First-principles data

r²SCAN predicts that ZnSe (F-43m) with 6.25% of the Se atoms replaced by I (1.4×10²¹ cm⁻³) (regularly spaced neutral dopants, constrained to the pristine r2SCAN cell) (remark: the same calculation in HSE06 missed its lab check) has a change in optical m* on switching on spin-orbit coupling for the pristine host in the rigid-band approximation (RBA) at the same n-type carrier density of 0.0 %.
r²SCAN gives ZnO (P63mc) with Ti on 6.25% of the Zn sites (2.6×10²¹ cm⁻³) (periodic array of neutral dopants, at the undoped r2SCAN lattice, site symmetry m) (remark: the same calculation in HSE06 missed its lab check; another form is close in energy, and other methods may prefer it) a change in optical m* on switching on spin-orbit coupling for the pristine host in the rigid-band approximation (RBA) at the same n-type carrier density of 0.0 %.
r²SCAN predicts that BAs (F-43m) with 6.25% of the As atoms replaced by Si (2.3×10²¹ cm⁻³) (regularly spaced neutral dopants, constrained to the pristine r2SCAN cell) (remark: the same calculation in HSE06 missed its lab check) has a SOC correction to m*_opt for the undoped host with rigid bands filled to the same hole density of 6 %.
r²SCAN predicts that CdTe (F-43m) with Al on 6.25% of the Cd sites (9.0×10²⁰ cm⁻³) (periodic array of neutral dopants, at the undoped r2SCAN+rVV10 lattice) (remark: the same calculation in HSE06 missed its lab check) has a change in optical m* on switching on spin-orbit coupling for the pristine host in the rigid-band approximation (RBA) at the same n-type carrier density of 1 %.